First-principles data

[ωB97M-V/SMD//B3LYP-D4] the second transition state in the aqueous cleavage of the Si-N bond of Si(NH2)2-NH in the ring Si(NH2)2NH(SiH2NH) (a cluster model of silicon nitride) by HF with H3O⁺, 3 further explicit waters, etchant at 1 mol/L, its parts already together, associative path; at this point: H transfer: Si-N Wiberg bond order (bond to the leaving group) = 0.61, intrinsic atomic orbital charge on the central Si = 1.77 e, intrinsic atomic orbital charge on the leaving N = -1.12 e
[transition-state theory on rev-vdW-DF2//r²SCAN+rVV10] hydroxylated monoclinic ZrO2(-111), with 4.5 bridging OH per nm², carrying the product of Mo(CO)6 → Mo(CO)5* + CO, H2 adsorbed, 1.33 nm² supercell, gas pressure 10 Pa (remark: not checked against measurements): log10 of the equilibrium fractional coverage by the intact molecule, ignoring reactions (250 °C) = -8.3
[r²SCAN] monoclinic HfO2(001) between Ti3AlC(001) electrodes, Al atom (bonded to 12 Ti at 2.82 to 3.06 Å; 4.1 Å into the electrode from the electrode's outer plane) in a stack (remark: one small model of the interface; the stack's own moments are left out): Bader charge of Al (ground state) = -1.28 e
[HSE06 on r²SCAN geometries] amorphous In-Ga-Zn-O (In:Ga:Zn = 2:1:2), O atom (bonded to 2 In and 2 Zn; 3.43 Å from the defect) at an O vacancy holding one H (charge -1; as H on metal; the missing O was bonded to 3 In and 1 Ga; nearest metals Ga at 1.6 Å, In at 2.2 Å, In at 2.4 Å, In at 2.5 Å and Ga at 3.4 Å) (remark: such values missed their lab check; a learned potential made the glass; the structure isn't a minimum in HSE06; it may ionize in a larger cell; metals trap two of the electrons, and in HSE06 such forms are almost never as stable as charge +1): quadrupole coupling C_Q of ¹⁷O = 2.51 MHz
[HSE06 on r²SCAN geometries] glassy InGaZnO4, O vacancy (charge +1; the missing O was bonded to 1 In, 1 Ga and 2 Zn; nearest metals Ga at 1.8 Å, Zn at 2.1 Å, Zn at 2.1 Å, In at 2.7 Å and In at 3.2 Å) (remark: not checked against measurements; a learned potential made the glass; this form is never the stable one in HSE06): standard deviation of the whole ESR pattern from In, Ga and H hyperfine splittings = 50.2 mT, standard deviation of the whole ESR pattern from In, Ga and H hyperfine splittings (without the nucleus that adds most) = 8.1 mT, participation ratio of the spin (as a share of a cell of about 170 atoms) = 0.046
[HSE06] corundum (Al2O3), palladium at the aluminum position (PdAl), ground-state configuration in each charge state (remark: the supercell may bias an open shell's anisotropy; not checked against measurements): change in formation energy at a hydrostatic volume change of -1.5% (charge 0) = 179 meV, change in formation energy at a hydrostatic volume change of +1.5% (charge 0) = -172 meV, change in formation energy at -2% biaxial strain in the (001) plane (charge 0) = 373 meV, change in formation energy at +2% biaxial strain in the (001) plane (charge 0) = -375 meV, change in formation energy at -1% strain under uniaxial stress along [100] in the most favourable orientation (charge 0) = 38 meV, change in formation energy at +1% strain under uniaxial stress along [100] in the most favourable orientation (charge 0) = -96 meV
[rev-vdW-DF2//r²SCAN+rVV10] slab of Si0.5Ge0.5(100)-(2×1) with each dimer atom's dangling bond saturated by one H and a further 13.1 O atoms adsorbed per nm², removal of one surface atom as GeH(g), 1.23 nm² surface cell (remark: not checked against measurements; a rebuilt layer, which a real surface needn't reach; an upper bound; one random arrangement of the alloy): removal energy (at the easiest site found, with any ligands taken from the surface) = 3.25 eV
[ωB97M-V/C-PCM//B3LYP-D4] aqueous etch step in which water breaks the Si-O bond of the Al-silicate cluster Si(OH)3-OAl(OH)2(H2O) with the aid of H3PO4, 1 M etchant, 3 more waters treated explicitly, associative channel (remark: this method missed its lab check; the metal has fewer neighbors than in many solids, so may react far more easily than its film; the metal may hold too few waters; forms with a further bridge, which can be much lower, were left out): Gibbs energy barrier at 25 °C (largest rise from the reactants or any minimum reached first) = 81.7 kJ/mol, log10 of the Eyring rate per bond in s⁻¹ (25 °C, 1 mol/L of etchant) = -1.5
[a mean-field microkinetic model on optB88-vdW//rev-vdW-DF2 (worse than guessing on published processes)] thermal ALD sequence Ru(C6H6)(tmm)–purge–O3–purge for Ru growth on Ru(0001), doses: 10 Pa for 2 s then 100 Pa for 10 s, with 5 s purges, tmm: trimethylenemethane (remark: this model missed its lab check; the model has no sink for the precursor's carbon, so any that stays limits growth): lowest temperature of the ALD window (scanned from 50 to 400 °C) = 325 °C
[RPBE ΔSCF on r²SCAN+rVV10 geometries] O-covered Mo(110) (0.50 ML, threefold sites, 2×1), F atom (bonded to Mo; F-Mo 1.84 Å; one of 2 alike) of intact adsorbed MoF6, surface coverage 0.89 nm⁻² (remark: its lab check passed, but had no case like this; partly dissociated, with a bond stretched by over 18%; at best metastable, as a reacted form is lower; a bond of the surface opens): core-level F 1s binding energy (from the Fermi level, calibrated to one measured line) = 683.78 eV
[r²SCAN+rVV10] one adsorbed Au atom on an Cu(100) substrate (remark: this method missed its lab check on barriers): hopping diffusion barrier in the easiest direction = 0.602 eV, barrier for exchange with a surface atom = 0.951 eV
[r²SCAN+rVV10] amorphous SiO2 with 4.1 F per nm², ligand transfer F* + Hacac → acac* + HF, which hands acac to a top Si atom (originally bonded to 3 O and 1 F), 1.45 nm² cell (remark: not checked against measurements; one patch of a glass that a learned potential made): adsorption energy before reaction (negative if bound) = -0.69 eV, reaction energy (from the separated reactants to the separated products) = 0.47 eV, reaction energy (from the separated reactants to the adsorbed products, before desorption) = 0.20 eV, desorption energy of the gaseous product = 0.26 eV